* Sn4ZnTe5 (space group I4/mmm): LAK density of states within about 0.2 eV of the Fermi level 0.094 states/eV per atom
* Cr5Ru3 (space group Cmmm): DFT (PBEsol) (remark: doubtful) largest spin moment on one atom 0.407 μB
* ZrTe3 (zirconium tritelluride) (space group P4/mmm): DFT (r2SCAN) formation energy -0.1 eV/atom
* Ru3V (space group P63/mmc), +5.4% shear, axes [0001] and [11-20]: PET-OMat-S (machine-learned potential) energy relative to the unstrained cell 10.79 meV/atom, shear stress 4.554 GPa
* C18H10S4 (space group P-1): rVV10 mean electron effective mass 1.76 m_e
* C3H3BrN2O3 (space group P21/m): rVV10 bulk modulus 14 GPa
* CoGa4Sc5 (space group P4/mmm), biaxially strained by -2% in the (001) plane: DFT-LDA net magnetic moment 0.0 μB/atom
* CsSe4TlY2 (space group P-6m2): DFT (r2SCAN) volume 31 Å³/atom
* ordered Mg0.5Hg0.5Te (space group Pmn21), -1.5% uniaxial strain parallel to [010]: DFT (r2SCAN) hole mass (harmonic mean over directions) 0.412 m_e, energy relative to the unstrained cell 0.956 meV/atom, uniaxial stress, positive in tension -0.589 GPa
* CuIn2PSe2 (space group I-4m2): DFT (PBEsol) volume 25 Å³/atom
* MnI2 (space group C2/m): r²SCAN+rVV10 volume 33 Å³/atom
* InSc2Te (space group P63/mmc): DFT (r2SCAN) elastic constant C33 101.8 GPa, elastic constant C44 55.79 GPa, Poisson's ratio (Hill average) 0.287, longitudinal speed of sound in a polycrystal 4.368 km/s, transverse speed of sound in a polycrystal 2.386 km/s, elastic Debye temperature 268.7 K
* BiNb4Sb3Si4 (space group I4mm): DFT (r2SCAN) density of states within about 0.4 eV of the Fermi level 0.216 states/eV per atom
* Ag7Ir (space group Fm-3m), keeping the IrPd7 lattice: SevenNet-l3i5 (machine-learned potential) longitudinal speed of sound in a polycrystal 4.535 km/s, transverse speed of sound in a polycrystal 1.914 km/s, elastic Debye temperature 259.7 K
* Cl2O (space group I41/amd), at 1 GPa: rev-vdW-DF2 volume 19 Å³/atom
* AgCs4Li3Te8Ti2 (space group C2), biaxially strained by +1% in the (001) plane: hybrid DFT (HSE06) calculated smallest direct gap 2.289 eV
* HgPbSe2 (space group Pmc21): DFT (r2SCAN) formation energy -0.4 eV/atom
* Ag3BiCa3P2 (space group P-6): DFT (PBEsol) elastic constant C44 39.63 GPa, Poisson's ratio (Hill average) 0.265, longitudinal speed of sound in a polycrystal 4.328 km/s, transverse speed of sound in a polycrystal 2.448 km/s, elastic Debye temperature 292.9 K
* RbB3S5 (space group P1), on the lattice of KB3S5: BLYP+D3(BJ) mean electron effective mass 1.10 m_e
* double perovskite strontium aluminum tantalate (space group Fm-3m): WC (remark: doubtful) hole mass (harmonic mean over directions) 1.139 m_e
* AgCuRh4 (space group Amm2): DFT (r2SCAN) volume 14 Å³/atom
* HfMgO6Y2 (space group R3): SevenNet-l3i5 (machine-learned potential) bulk modulus 128 GPa
* CdN3 (space group P21/c): HSE06+D3 calculated band gap 2.3 eV
* Ca3ScAu4 (space group P4/mmm), -4.5% biaxial strain in the (001) plane: DFT (PBEsol) volume 21 Å³/atom